Calculated properties

wurtzite GaN, F replacing N (FN), charge +2, atom: N with 4 Ga at 1.89 to 1.97 Å, 3.2 Å from the defect | r²SCAN | ground-state Bader charge of N -1.60 e | Δq_Bader(N) relative to the pristine bulk 0.01 e
beta-Si3N4 in P63/m, interstitial Rh, charge -1, atom: N with 3 Si at 1.71 to 1.76 Å, 2.9 Å from the defect | r²SCAN | ground-state Bader charge of N -2.31 e | Δq_Bader(N) relative to the pristine bulk 0.00 e